Formula; System; Method; Remark; log10 of the uptake rate ratio of W(110) to Si₃N₄ at 250 °C
bare W(110) versus amorphous Si3N4 with 4.3 NH2 and 4.3 NH per nm²; "initial uptake of MoCl5 after the inhibitor pyrrole (100 Pa; a full layer wherever it stays), precursor at 10 Pa"; transition-state theory on rev-vdW-DF2//r2SCAN+rVV10 (no better than guessing on published processes); "this method missed its lab check on sticking probabilities; first steps on ideal surfaces, not a film's selectivity; one patch of a glass that a learned potential made; the slab has a lower form; this approach missed its lab check on selectivity; uptake on Si3N4 is rough; uptake on W(110) is rough"; 0.0